First-principles data

Compound & Space group & Case & Theory & Remark & Result \\
\hline
TaTi₂Se₆ & - & phosphorus-on-selenium substitution (next to 3 Ti) in a sheet, 5.56% P doping & r²SCAN+SOC & - & near-Fermi-level density of states (DOS, window half-width ≈ 0.4 eV) 0.382 states/eV per atom \\
AlB2-type TaB₂ & - & phosphorus-on-boron substitution, 12.5% P-doped, under +0.75% (0001) epitaxial strain & DFT (LDA) & - & near-Fermi-level density of states (DOS, window half-width ≈ 0.4 eV) 0.397 states/eV per atom \\
RuCuAl4 & P21/m & - & DFT-PBEsol & - & near-Fermi-level density of states (DOS, window half-width ≈ 0.4 eV) 0.409 states/eV per atom \\
ZrNbC₂ & P4/mmm, tetragonal & hafnium-on-zirconium substitution, 1/8 substitution & DFT-PBE & - & near-Fermi-level density of states (DOS, window half-width ≈ 0.4 eV) 0.301 states/eV per atom \\
antiperovskite La₃AlC & - & antimony-on-aluminum substitution, 1/8 substitution & BLYP & - & near-Fermi-level density of states (DOS, window half-width ≈ 0.4 eV) 0.707 states/eV per atom \\
TeS₃ & Im3̄m, cubic & selenium-on-tellurium substitution, 1/8 substitution & rSCAN & - & near-Fermi-level density of states (DOS, window half-width ≈ 0.4 eV) 0.536 states/eV per atom \\
Ge₂SiC & R3m, rhombohedral & phosphorus-on-silicon substitution, 1/7 substitution & DFT (LDA) & - & near-Fermi-level density of states (DOS, window half-width ≈ 0.4 eV) 0.164 states/eV per atom \\
RuCoPt₃Al₅ & Amm2, orthorhombic & - & DFT-PBEsol & - & near-Fermi-level density of states (DOS, window half-width ≈ 0.4 eV) 0.415 states/eV per atom; spin polarization around the Fermi energy 2.98 %; largest on-site spin moment 0.205 μ_B \\
RhCuAl₆ & P4/mmm, tetragonal & - & DFT-PBEsol & doubtful & near-Fermi-level density of states (DOS, window half-width ≈ 0.4 eV) 0.401 states/eV per atom \\
hexagonal close-packed Li & - & - & DFT-PBEsol & - & near-Fermi-level density of states (DOS, window half-width ≈ 0.4 eV) 0.471 states/eV per atom \\
MgAu₂Al & P6₃/mmc, hexagonal & neutral interstitial magnesium, 32-atom simulation cell & DFT-PBE & - & near-Fermi-level density of states (DOS, window half-width ≈ 0.4 eV) 0.240 states/eV per atom \\
ZrTa2Mo3C6 & P2/m & - & DFT-PBEsol & - & near-Fermi-level density of states (DOS, window half-width ≈ 0.4 eV) 0.412 states/eV per atom \\
Mg3Al4 & C2/m & - & DFT (LDA) & - & near-Fermi-level density of states (DOS, window half-width ≈ 0.4 eV) 0.392 states/eV per atom \\
TaNI & P3m1, trigonal & - & vdW-DF-cx & - & near-Fermi-level density of states (DOS, window half-width ≈ 0.4 eV) 0.490 states/eV per atom \\
Si₂CGe & Cm, monoclinic & - & DFT-PBE & - & near-Fermi-level density of states (DOS, window half-width ≈ 0.4 eV) 0.123 states/eV per atom \\
TiMoS₄ & P6̄m2, hexagonal & neutral titanium-on-molybdenum antisite, 24-atom simulation cell & DFT (LDA) & - & near-Fermi-level density of states (DOS, window half-width ≈ 0.4 eV) 0.478 states/eV per atom \\
Ni₂Ge & Pnma, orthorhombic & - & DFT (LDA) & - & near-Fermi-level density of states (DOS, window half-width ≈ 0.4 eV) 0.464 states/eV per atom \\
TiCoNi₂Al₂ & Amm2, orthorhombic & neutral aluminum vacancy (next to 4 Al, 4 Co, 4 Ni and 2 Ti), 24-atom simulation cell & DFT-PBE & - & near-Fermi-level density of states (DOS, window half-width ≈ 0.4 eV) 0.700 states/eV per atom \\
TiNbCo₄ & F4̄3m, cubic & molybdenum-on-niobium substitution, 1/4 substitution & DFT-PBE & - & near-Fermi-level density of states (DOS, window half-width ≈ 0.4 eV) 1.561 states/eV per atom; spin polarization around the Fermi energy -10.11 %; largest on-site spin moment 0.434 μ_B \\
TaWMo2N4 & P3m1 & - & DFT-PBE & - & near-Fermi-level density of states (DOS, window half-width ≈ 0.4 eV) 0.675 states/eV per atom \\
Ta2NbN3 & P-62c & V substituting for Ta (6-fold site), 25% V & WC & - & near-Fermi-level density of states (DOS, window half-width ≈ 0.4 eV) 0.166 states/eV per atom \\
Au₃Cu₃Sn₂ & Amm2, orthorhombic & - & DFT-r2SCAN & - & near-Fermi-level density of states (DOS, window half-width ≈ 0.4 eV) 0.266 states/eV per atom \\
TaSnSe₄ & P3̄m1, trigonal & niobium-on-tantalum substitution, 25% Nb doping & PBE+D3(BJ) & doubtful & near-Fermi-level density of states (DOS, window half-width ≈ 0.4 eV) 0.553 states/eV per atom \\
BaAlGe & P6̄m2, hexagonal & - & TPSS & - & near-Fermi-level density of states (DOS, window half-width ≈ 0.4 eV) 0.519 states/eV per atom \\